| Formula | Space group | Method | Intrinsic resistivity at 300 K [μΩ cm] |
|---|---|---|---|
| orthorhombic Ti2ZnB2 | Cmmm, No. 65 | GGA-PBEsol | 14.4 |